First-principles data

When CuMg7Hg8O16 (copper magnesium mercury oxide) (space group #12) is calculated with r2SCANh, the density is 8.22 g cm⁻³ and the energy relative to competing phases is 25 meV atom⁻¹.